| formula | symmetry | case | theory | result |
|---|---|---|---|---|
| AlHf3N2 | P63/mmc | - | r2SCAN | shear modulus G 140 GPa; elastic modulus (E) 338 GPa |
| NiSn₃Zr₅ | P6₃/mcm | - | r2SCAN | crystallographic density Dx 7.63 g/cm3; energy relative to the most stable decomposition products 27 meV per atom; cohesive energy of the solid 5.36 eV per atom; electronic density of states at the Fermi level N(EF) 0.89 per eV per atom |
| Ga4SnSb2S | I-42m | - | HSE06 | calculated band gap 0.75 eV |
| Al₂CaO₄ | P2₁/m | - | PBEsol | shear modulus G 94 GPa; elastic modulus (E) 236 GPa |
| (101̄3)-oriented GaS₃Sc₄ surface | P6₃/mmc | - | r2SCAN | surface energy 0.97 J/m^2 |
| BeS₄Zn₃ | I4̄2m | temperature: 300 | Boltzmann equation in PET-MAD, on a structure that the potential relaxed and DFT didn't | off-diagonal share of the lattice thermal conductivity at room temperature in an MLIP-based BTE calculation 0.44 %; relative contribution of four-phonon processes to the scattering of heat-carrying modes at room temperature, from the Boltzmann transport equation with a machine-learned potential 9.4 %; phonon MFP at 50% of cumulative κL at room temperature from the Boltzmann transport equation with an MLIP 220.1 nm; κL along a at room temperature (MLIP, BTE) 19.07 W m-1 K-1; lattice thermal conductivity along the b axis at room temperature from the Boltzmann transport equation with a machine-learning potential 19.07 W m-1 K-1; c-axis phonon thermal conductivity κph at room temperature (Boltzmann transport equation, MLFF) 17.51 W m-1 K-1 |
| (110)-oriented Ta₅W₁₁ surface | Pm | - | r2SCAN | surface energy 3.28 J/m^2 |
| RuSe₅Y₆ | C2/m | - | HSE06 | net magnetization 0.17 μB/atom |